crystal  system  functional  remark  result
MoI$_4$/SiH$_3$CH$_3$ thermal ALD of MoSi$_2$ (MoI$_4$ dosed first) on Si-terminated t-MoSi$_2$(112) (t = tetragonal)  doses: 10 Pa for 2 s then 100 Pa for 10 s, with 5 s purges  a mean-field microkinetic model on optB88-vdW//rev-vdW-DF2 (worse than guessing on published processes)  this model missed its lab check; growth from the precursor alone may be false; saturation is unsure, as dense layers rebuild the surface; no growth of MoSi2, with solid MoI2 favoured; that may be false, as this functional puts deposition too far uphill  net Mo loading per cycle at T = 100 °C 0.013 atoms/nm²; net Si loading per cycle at T = 100 °C -0.010 atoms/nm²
thermal ALD growth of Mo on the Mo(111) surface by alternating Mo(η6-C6H5Et)2 and N$_2$H$_4$ pulses  doses: 10 Pa for 2 s then 100 Pa for 10 s, with 5 s purges, PhEt: ethylbenzene  a mean-field microkinetic model on rev-vdW-DF2 (worse than guessing on published processes)  this model missed its lab check; the precursor already loosens a ligand as it lands; the model has no sink for the precursor's carbon, so any that stays limits growth; saturation is unsure, as dense layers rebuild the surface; self-limited growth, with solid MoC favoured; growth that counts as self-limited may still rise with the dose  net Mo loading per cycle at T = 400 °C 11 atoms/nm²